| Formula | Space group | System | Method | Result |
|---|---|---|---|---|
| ordered Ge0.75Si0.25 | P3m1, #156 | +1.2% uniaxial strain along [11-20] | GGA-PBEsol | strain energy per atom 1.136 meV per atom; longitudinal stress in uniaxial tension (+) or compression (−) 1.516 GPa |
| Y2Sc2AlN5 | R3m, #160 | - | GGA-PBEsol | cell volume per atom 12 Å3/atom |